Computed values

alpha-cristobalite silica (P4$_{1}$2$_{1}$2, No. 92), point defect Au$_{Si}$, 6.25% Au by DFT-PBEsol → net spin moment of the cell 1 μB, largest spin moment on one atom 0.254 μB
monoclinic Sn$_{2}$CdMg$_{3}$O$_{8}$ (C2/m, No. 12), point defect Sb$_{Sn}$, 1 in 4 by DFT-r2SCAN → lattice constant a 10.66 Å, lattice constant b 6.318 Å, lattice constant c 6.201 Å, mean distance from the doped site to its 6 nearest neighbours 2.101 Å, change in volume per atom 1.267 %
rhombohedral BiSnFe$_{2}$O$_{6}$ (R3, No. 146) by DFT-PBEsol (remark: not the ground state) → density of states within about 0.4 eV of the Fermi level 0.510 states/eV per atom, spin polarisation near the Fermi level -93.25 %, largest spin moment on one atom 3.652 μB
HfFe6Ga6 (Immm) by DFT-r2SCAN → density of states within about 0.4 eV of the Fermi level 0.458 states/eV per atom, spin polarisation near the Fermi level 1.37 %, largest spin moment on one atom 2.548 μB
orthorhombic YGeBi (Cmcm, No. 63), (001) face, 6.2 Å film by DFT-HSE06 (remark: doubtful) → density of states within about 0.2 eV of the Fermi level 0.364 states/eV per atom
monoclinic InScS$_{3}$ (P2$_{1}$/m, No. 11) by r²SCAN+D3(BJ) → calculated smallest direct gap 2.131 eV
tetragonal Ni$_{6}$SiS$_{2}$ (I4mm, No. 107) by DFT-PBEsol → lowest optical phonon at the zone centre (negative if imaginary) 66.30 cm⁻¹
tetragonal MoCs$_{2}$OCl$_{5}$ (I4mm, No. 107), point defect S$_{O}$, 1 in 4 by DFT-PBEsol → net spin moment of the cell 4 μB, largest spin moment on one atom 0.682 μB
orthorhombic Pt$_{3}$B (P222$_{1}$, No. 17), point defect V$_{Pt}^{×}$ (site 2 of 3), 32-atom cell by DFT-HSE06 → density of states within about 0.4 eV of the Fermi level 0.341 states/eV per atom
orthorhombic NiTaGe (Pnma, No. 62), (100) face, 9.3 Å film by r²SCAN+rVV10 → surface energy 3.13 J/m2
monoclinic Ga$_{7}$Cu$_{2}$Y$_{3}$ (C2/m, No. 12), point defect Zn$_{Ga}$ (7-fold site), 1 in 21 by DFT-HSE06 → density of states within about 0.4 eV of the Fermi level 0.281 states/eV per atom
tetragonal FeRuY$_{2}$Si$_{2}$ (P-4m2, No. 115), point defect Ga$_{Si}$, 1 in 8 by r²SCAN+SOC → density of states within about 0.4 eV of the Fermi level 0.701 states/eV per atom
tetragonal Bi$_{3}$La (I4/mmm, No. 139), (100) face, 7.1 Å film by DFT-HSE06 (remark: doubtful) → density of states within about 0.2 eV of the Fermi level 0.448 states/eV per atom
orthorhombic GaIn$_{3}$P$_{4}$ (I2$_{1}$2$_{1}$2$_{1}$, No. 24), point defect V$_{In}^{×}$ (site 2 of 3), 32-atom cell by HSEsol (remark: doubtful) → net spin moment of the cell 0.236 μB, largest spin moment on one atom 0.059 μB
orthorhombic cobalt tellurite (CoTeO$_{3}$) (Pnma, No. 62), (001) face, 7.9 Å film by r²SCAN+rVV10 (remark: not the ground state) → largest spin moment on one atom 2.633 μB
tetragonal YGeS (I4/mmm, No. 139), point defect Bi$_{Ge}$, 1 in 10 by r²SCAN+rVV10 → density of states within about 0.4 eV of the Fermi level 0.311 states/eV per atom